r2SCAN+rVV10 run on La/Nb co-substituted HfO₂ (monoclinic, P21/c) with cation fractions of 6.25% and 6.25%, respectively, zero stress, one Hf₂₈La₂Nb₂O₆₄ special quasirandom structure (SQS) (remark: not checked against measurements) finished: bulk modulus (Voigt–Reuss–Hill average) = 160 GPa, shear modulus (Voigt–Reuss–Hill average) = 91 GPa
r2SCAN meta-GGA run on polar Pca2₁ ZrO₂ containing Yb on 12.5% of cation sites together with compensating O-site vacancies on 3.12% of O sites, zero stress, one Zr₂₈Yb₄O₆₂ special quasirandom structure (SQS) (remark: not checked against measurements; uncertain, as one strain is very soft) finished: bulk modulus (Voigt–Reuss–Hill average) = 199 GPa, shear modulus (Voigt–Reuss–Hill average) = 82 GPa
HSE06 hybrid DFT run on Si-doped polar orthorhombic ZrO₂ (Pca2₁) with Si on 6.25% of cation sites, zero stress, one Zr₃₀Si₂O₆₄ special quasirandom structure (SQS) (remark: not checked against measurements; the polar phase is strongly distorted; uncertain, as one strain is very soft) finished: bulk modulus (Voigt–Reuss–Hill average) = 158 GPa, shear modulus (Voigt–Reuss–Hill average) = 47 GPa
DFT (PBEsol) run on polar orthorhombic (Pca21) HfO2 with Nb on 12.5% of the cation sites and N on 6.25% of the anion sites, stress-free, one quasi-random Hf28Nb4O60N4 cell (remark: not checked against measurements) finished: bulk modulus (Voigt–Reuss–Hill average) = 222 GPa, shear modulus (Voigt–Reuss–Hill average) = 112 GPa